Computed values

We ran r²SCAN+rVV10 on ZnCdAs2O7 (Cc) (remark: doubtful: the cell and its end members may not have kept one structure) and found that its alloy formation enthalpy from the C2/c parent compounds Zn2As2O7 and Cd2As2O7 is 7.752 meV/atom.